Calculated properties

rhombohedral Li2TaNbO6 [R-3], +1% uniaxial strain along [1-100]
functional: DFT (PBEsol)
strain averaged over the two transverse directions: -0.217 %

tetragonal LaCu2Si2 [I4/mmm], +1.5% uniaxial strain along [110]
functional: r2SCAN meta-GGA
strain averaged over the two transverse directions: -0.402 %

trigonal Ba3Si6N2O12 [P-3], -1% uniaxial strain along [1-100]
functional: r2SCAN meta-GGA
strain averaged over the two transverse directions: 0.289 %

hexagonal Ta2Nb2VMoN6 [P-6], +1% uniaxial strain along [0001]
functional: r2SCAN meta-GGA
strain averaged over the two transverse directions: -0.206 %

trigonal Co3NiSiPb [P3m1], -1% uniaxial strain along [0001]
functional: DFT (PBEsol)
strain averaged over the two transverse directions: 0.249 %

rhombohedral PtNi3Al4 [R3], -1% uniaxial strain along [0001]
functional: DFT (PBEsol)
strain averaged over the two transverse directions: 0.334 %

TiFeO3 [R3c], +1.6% uniaxial strain along [0001]
functional: DFT (PBE)
strain averaged over the two transverse directions: -0.526 %

tetragonal CrN [I4/mmm], -2.4% uniaxial strain along [110]
functional: DFT (PBE)
strain averaged over the two transverse directions: 0.401 %

hexagonal WMo3O8 [P-6m2], -1% uniaxial strain along [1-100]
functional: rev-vdW-DF2
strain averaged over the two transverse directions: 0.267 %

In2GaN2As [P3m1], -1% uniaxial strain along [0001]
functional: DFT (PBE)
strain averaged over the two transverse directions: 0.286 %

rhombohedral W3Mo4 [R3m], -0.75% uniaxial strain along [0001]
functional: DFT (PBEsol)
strain averaged over the two transverse directions: 0.255 %

trigonal InGaSb2 [P3m1], -1.5% uniaxial strain along [0001]
functional: DFT (PBEsol)
strain averaged over the two transverse directions: 0.321 %